According to r2SCAN meta-GGA, trigonal WAl6Ge (space group P3, no. 143) (non-spin-polarized) has a formation energy per atom of -0.05 eV/atom.

According to r2SCAN meta-GGA, orthorhombic SrCo3O6 (space group Cmcm, no. 63) has a formation energy per atom of -1.74 eV/atom.

When TiO (phase not stated) is measured, the formation enthalpy is -524.17 kJ/mol. At the DFT (PBEsol) level, epsilon-TiO shows a formation energy per atom of -2.71 eV/atom.

According to DFT (PBEsol), hexagonal Th3TlC2 (space group P63/mmc, no. 194) has a formation energy per atom of -0.31 eV/atom.

At the r2SCAN+rVV10 level, trigonal NaMn3Se6 (space group P-3m1, no. 164) shows a formation energy per atom of -0.80 eV/atom.

According to r2SCAN+rVV10, orthorhombic Y3GeN2 (space group Cmcm, no. 63) (non-spin-polarized) has a formation energy per atom of -1.59 eV/atom.

Experiment gives ZrSi (orthorhombic) a formation enthalpy of -35.4 kcal/mol. At the r2SCAN meta-GGA level, β-ZrSi (space group Cmcm, no. 63) shows a formation energy per atom of -0.98 eV/atom.

According to r2SCAN+rVV10, orthorhombic KIrP (space group Cmce, no. 64) has a formation energy per atom of -0.61 eV/atom.

According to r2SCAN+rVV10, monoclinic Cd2ZnTe3 (space group Cc, no. 9) has a formation energy per atom of -0.52 eV/atom.

At the r2SCAN meta-GGA level, orthorhombic PrVO3 (space group Pnma, no. 62) shows a formation energy per atom of -3.22 eV/atom.

According to r2SCAN meta-GGA, tetragonal CuCd2InS4 (space group I-42m, no. 121) has a formation energy per atom of -0.71 eV/atom.

At the r2SCAN meta-GGA level, Ti4H9 (space group I4/mmm) shows a formation energy per atom of -0.46 eV/atom.

At the r2SCAN meta-GGA level, tetragonal Rb3ZnH5 (space group I4/mcm, no. 140) shows a formation energy per atom of -0.31 eV/atom.

According to r2SCAN meta-GGA, monoclinic Ti4MoC5 (space group C2/m, no. 12) has a formation energy per atom of -0.81 eV/atom.

At the r2SCAN+U level, rhombohedral TlFeF6 (space group R-3, no. 148) shows a formation energy per atom of -2.31 eV/atom.

At the r2SCAN meta-GGA level, CrGa4 (space group Pnnm) shows a formation energy per atom of 0.01 eV/atom.

According to r2SCAN+rVV10, monoclinic SbTeSe (space group C2/m, no. 12) has a formation energy per atom of -0.15 eV/atom.

At the DFT (PBEsol) level, tetragonal Li4RuH5 (space group I4/m, no. 87) shows a formation energy per atom of -0.43 eV/atom.

According to r2SCAN+rVV10, monoclinic Ba2Se3 (space group C2/m, no. 12) has a formation energy per atom of -1.87 eV/atom.

Experimentally, MgSiO3 (enstatite, Pbca) has a formation enthalpy of -1545.6 kJ/mol (298.15 K). At the r2SCAN+rVV10 level, high-temperature clinoenstatite (MgSiO3) shows a formation energy per atom of -3.11 eV/atom.

At the r2SCAN+U level, rhombohedral Mn2(PO4)3 (space group R-3, no. 148) shows a formation energy per atom of -2.07 eV/atom.

At the r2SCAN meta-GGA level, tetragonal CaTh4Pd15 (space group P4/mmm, no. 123) shows a formation energy per atom of -0.90 eV/atom.

According to r2SCAN meta-GGA, orthorhombic PtCrO4 (space group Cmmm, no. 65) has a formation energy per atom of -1.40 eV/atom.

According to r2SCAN meta-GGA, Co2Si-type Sr2Ge has a formation energy per atom of -0.65 eV/atom.